First-principles data

Task: estimate the r²SCAN+rVV10 result for the etch step (*Ge)SiF3 → *GeF + SiF2(g) (SiF2 leaving; once the site has reacted with 2 F2; Ge in place of two of the site's Si neighbours) on Si(100)-(2×1):F with one F on each dimer atom (1.18 nm² cell) (remark: this method missed its lab check on barriers; other bonds change too; the products lie above the transition state; the saddle covers only part of the step).
Answer: activation barrier 2.98 eV and overall barrier (largest rise from any state to a later one, desorption included) 3.50 eV

Q: What does r²SCAN+rVV10 give for monoclinic (P21/c) HfO2 with Al on 6.25% of the cation sites and Nb on 6.25% of the cation sites (clamped to the polar phase's (001) plane at 0% biaxial strain, in its own lowest orientation, one quasi-random Hf28Al2Nb2O64 cell)?
A: The density is 9.659 g/cm³ and the effective polar phonon frequency is 338 cm-1.

Task: estimate the hybrid DFT (HSE06) result for a fluorine dopant on an arsenic site in zinc-blende GaAs (F-43m) (in its lowest form at each charge).
Answer: transition level above the valence band top at a hydrostatic volume change of -1.5% (+2/0) 0.492 eV, transition level above the valence band top at a hydrostatic volume change of +1.5% (+2/0) 0.641 eV, transition level above the valence band top at -2% biaxial strain in the (001) plane in the most favourable orientation (+2/0) 0.267 eV, transition level above the valence band top at +2% biaxial strain in the (001) plane in the most favourable orientation (+2/0) 0.501 eV, transition level above the valence band top at -1% strain under uniaxial stress along [110] in the most favourable orientation (+2/0) 0.464 eV and transition level above the valence band top at +1% strain under uniaxial stress along [110] in the most favourable orientation (+2/0) 0.557 eV

Task: estimate the r²SCAN with a full core hole result for an O atom (neighbours Ga at 1.91 Å (which has 4 O), Ga at 1.94 Å (4 O), In at 2.20 Å (5 O), Zn at 2.24 Å (4 O); 3.59 Å from the defect) at an O vacancy (charge 0; the missing O was bonded to 1 In, 1 Ga and 2 Zn; nearest metals Ga at 1.7 Å, Zn at 1.8 Å, Zn at 2.3 Å, In at 2.4 Å and Zn at 3.2 Å) in amorphous InGaZnO4 (a-InGaZnO4) (remark: such values missed their lab check; a learned potential made the glass).
Answer: shift of the onset of the O K-edge absorption (relative to the same atom without the defect) 0.31 eV and shift of the centroid of the O K-edge absorption (relative to the same atom without the defect) -0.15 eV

Q: What does ωB97M-V without VV10//ωB97X-D3(BJ) give for gaseous AlMe2Br (name: bromodimethylaluminium)?
A: The dipole moment is 2.14 D.

Task: estimate the r²SCAN-D4//ωB97X-D3(BJ) result for the gas-phase protolysis Al(CH3)3 + N2H4 → Al(NH2NH)(CH3)2 + CH4.
Answer: reaction enthalpy at 298 K -109.2 kJ/mol

Q: What does r²SCAN+rVV10 give for (3-aminopropyl)triethoxysilane adsorbed on α-cristobalite SiO2(101) with 2.4 OSiMe3 and 2.4 OH per nm² (coverage 0.61 per nm², intact) (remark: one of several forms of this termination)?
A: The shortest hydrogen bond (O-H···N, from the surface's H to the acceptor) is 1.52 Å.

Q: What does r²SCAN-D4//ωB97X-D3(BJ) give for gaseous FeCpH(CO)2 (name: dicarbonyl(cyclopentadienyl)hydridoiron) (remark: not checked against measurements)?
A: The vertical ionization energy is 8.01 eV, the adiabatic ionization energy is 7.69 eV and the anion vertical detachment energy is 0.84 eV.

Task: estimate the hybrid DFT (HSE06) result for a tungsten dopant on a hafnium site in m-HfO2 (charge -1, spin 3/2, about C1 symmetry, nucleus: Hf with 7 O at 2.05 to 2.26 Å, 3.37 Å from the atom with the most spin) (remark: hardly checked against measurements for such a metal; the isotropic part lacks core polarization).
Answer: principal ¹⁷⁷Hf hyperfine value (smallest in size) 4.84 MHz, principal ¹⁷⁷Hf hyperfine value (middle in size) 5.23 MHz and principal ¹⁷⁷Hf hyperfine value (largest in size) 5.30 MHz

Task: estimate the hybrid DFT (HSE06) result for substitutional defect Nb_Zr in an unsupported 1T-ZrSe2 sheet one monolayer thick (remark: such sites, shapes and spins missed their lab check).
Answer: net spin moment (charge +1) 0.0 μB, net spin moment (charge 0) 1 μB, distance from the Nb atom to its nearest neighbour, Se (charge 0) 2.59 Å, Bader charge of the Nb atom (charge 0) 1.74 e, net spin moment (charge -1) 2 μB and distance from the Nb atom to its nearest neighbour, Se (charge -1) 2.66 Å

Task: estimate the DFT (r2SCAN) result for a Zn atom (bonded to 5 O at 1.96 to 2.21 Å) in amorphous In-Ga-Zn oxide (In:Ga:Zn = 3:1:2) (defect-free, quenched sample 6) (remark: such values missed their lab check; a learned potential made the glass).
Answer: quadrupole coupling C_Q of ⁶⁷Zn -18.4 MHz and field-gradient asymmetry η 0.38

Q: What does rev-vdW-DF2 on r²SCAN+rVV10 geometries give for the reaction Al-O + NH3 → Al-NH2 + H-O of one molecule with one Al-O bond in non-crystalline Al2O3 (mean over 3 typical bonds) (remark: barely checked against measurements; a learned potential made the glass; probably about 0.2 eV too low, to judge by coupled cluster on molecules; the search is unsure in glasses with a metal; at some sites the attacked bond doesn't fully break; at some sites a higher saddle may lie on the way)?
A: The transition-state energy (relative to the free gas and the empty glass) is 2.67 eV.

Task: estimate the transition-state theory on optB88-vdW//r²SCAN+rVV10 result for the reaction [C4H7O]* + Ru(tmm)(CO)3 → [C4H7O]Ru(tmm)(CO)2* + CO (Ru(tmm)(CO)3 = tricarbonyl(trimethylenemethane)ruthenium) at a full inhibitor layer of butanal (bound by butanal → C4H7O* + ½ H2; 3.8 per nm²), less one molecule per cell, on Ru(0001) (clean surface) (1.57 nm² cell, gas at 10 Pa) (remark: not checked against measurements; from a constrained structure, not a true saddle; with estimated vibrations).
Answer: log10 of the rate constant of the reaction from the adsorbed state in s⁻¹ (250 °C) 11.6, log10 of the reverse rate constant in s⁻¹ (250 °C) 6.3 and log10 of the reaction probability per collision (250 °C) -4.1

Task: estimate the r²SCAN+rVV10 result for ZrO2 in the tetragonal P42/nmc structure with Dy replacing 18.8% of the cations, charge-balanced by vacancies on 4.69% of the O sites (stress-free, one quasi-random Zr26Dy6O61 cell) (remark: nearer to cubic than to tetragonal).
Answer: effective coordination number of Dy 7.8, mean bond length of Dy 2.332 Å, effective coordination number of Zr 6.8, mean bond length of Zr 2.157 Å, effective coordination number of O 3.6 and mean bond length of O 2.182 Å

Q: What does a collision-limit estimate on PBE0-D3(BJ) give for the gas-phase reaction [InMeCl2]2 → 2 InMeCl2 (remark: not checked against measurements)?
A: The log10 of an upper bound on the high-pressure rate constant in s⁻¹ (200 °C) is 4.2, the log10 of an upper bound on the high-pressure rate constant in s⁻¹ (300 °C) is 6.7 and the log10 of an upper bound on the high-pressure rate constant in s⁻¹ (400 °C) is 8.4.

Q: What does r²SCAN+rVV10 give for one He atom in non-crystalline Ga2O3 (at one cell's lowest site, centred 2.44 Å from the nearest atom of the undisturbed glass, closest contact He to Ga 2.46 Å, at rest) (remark: a learned potential made the glass)?
A: The harmonic wavenumber of the guest with the glass held still (highest mode) is 420 cm-1, the harmonic wavenumber of the guest with the glass held still (2nd highest mode) is 300 cm-1 and the harmonic wavenumber of the guest with the glass held still (3rd highest mode) is 210 cm-1.

Q: What does PBEsol + defect scattering theory give for interstitial O in NiSi2 (Fm-3m) (remark: not checked against measurements; the real crystal may never be dilute in its defects)?
A: The residual resistivity in the dilute limit is 22.8 μΩ cm per at.%.

Q: What does DFT (r2SCAN) give for an O atom (bonded to 4 In; 3.06 Å from the defect) at interstitial H (charge -1; as a hydroxyl; nearest metals Ga at 2.4 Å, In at 2.8 Å, In at 3.0 Å, In at 3.1 Å and In at 3.1 Å) in a-In–Ga–Zn–O with cation ratio In:Ga:Zn = 10:1:1 (remark: not checked against measurements; a learned potential made the glass; metals trap two of the electrons, and in HSE06 such forms are almost never as stable as charge +1; includes a lasting rearrangement of the glass; without the cell's charged background, about 0.2 eV higher per unit of positive charge; with the core hole its sign may differ)?
A: The initial-state O 1s binding-energy shift (relative to its element's mean in the defect-free film) is 0.15 eV and the initial-state O 1s binding-energy shift (relative to the same atom without the defect) is 0.01 eV.

Q: What does RPBE ΔSCF on r²SCAN+rVV10 geometries give for a surface Al atom (bonded to 6 Ru and 2 Al, and to F of the adsorbate; 0.1 Å above the adsorbate-free surface's top heavy atom; one of 2 alike) beside intact adsorbed MoF6 on pristine RuAl (110) facet (coverage 1.00 per nm²) (remark: its lab check passed, but had no case like this; partly dissociated, with a bond stretched by over 18%; its calibration, in a metal, may not carry over; at best metastable, as a reacted form is lower)?
A: The core-level Al 2p3/2 binding energy (from the Fermi level, calibrated to one measured line) is 72.45 eV.

Q: What does DFT (LDA) give for monoclinic (P21/c) ZrO2 with Be on 3.12% of the cation sites and compensating vacancies on 1.56% of the O sites (clamped to the polar phase's (001) plane at 0% biaxial strain, in its own lowest orientation, one quasi-random Zr31BeO63 cell) (remark: not checked against measurements)?
A: The shortest edge of the pseudocubic cell is 5.034 Å, the middle edge of the pseudocubic cell is 5.208 Å and the longest edge of the pseudocubic cell is 5.236 Å.

Q: What does PBEsol + Boltzmann transport with a constant relaxation time give for LiSrGe2 (Pnma) (r2SCAN structure, axes b < a < c) (remark: the same calculation in r2SCAN missed its lab check on Hall coefficients for a constant mean free path; a component's sign depends on the scattering that is assumed; so anisotropic that a polycrystal's value can lie far from the mean)?
A: The ordinary weak-field Hall coefficient at 295 K (negative if electron-like) (field along a) is -2.29 ×10⁻¹⁰ m³/C, the ordinary weak-field Hall coefficient at 295 K (negative if electron-like) (field along b) is -9.66 ×10⁻¹⁰ m³/C, the ordinary weak-field Hall coefficient at 295 K (negative if electron-like) (field along c) is 1.28 ×10⁻¹⁰ m³/C and the ordinary weak-field Hall coefficient at 295 K (negative if electron-like) (averaged over directions) is -3.56 ×10⁻¹⁰ m³/C.

Q: What does LAK on r²SCAN geometries give for an In atom (bonded to 5 O; to 6 O without the defect; 3.88 Å from the defect) at an O vacancy holding one H (charge +1; as H on metal; the missing O was bonded to 3 Ga; nearest metals Ga at 1.7 Å, Ga at 2.7 Å, Zn at 3.2 Å, Ga at 3.3 Å and Zn at 3.5 Å) in a-In–Ga–Zn–O with cation ratio In:Ga:Zn = 1:2:1 (remark: such values missed their lab check, which had only other elements; a learned potential made the glass)?
A: The quadrupole coupling C_Q of ¹¹⁵In is 180 MHz.

Task: estimate the scalar-relativistic r²SCAN result for an isolated pair of neutral Mg and Xe atoms (lowest electronic state found, the interaction energy over the bare nuclei's repulsion) (remark: not checked against measurements).
Answer: screening function (1.1 Å apart) 0.00997, screening function (1.2 Å apart) 0.00781, screening function (1.3 Å apart) 0.00618, screening function (1.4 Å apart) 0.00490, screening function (1.5 Å apart) 0.00386 and screening function (1.6 Å apart) 0.00303

Q: What does r²SCAN-D4//ωB97X-D3(BJ) give for the gas-phase dissociative ionization e⁻ + AsCl2(NEt2) → AsCl2⁺ + NEt2 + 2 e⁻ (remark: not checked against measurements)?
A: The thermochemical threshold energy at 0 K is 10.96 eV.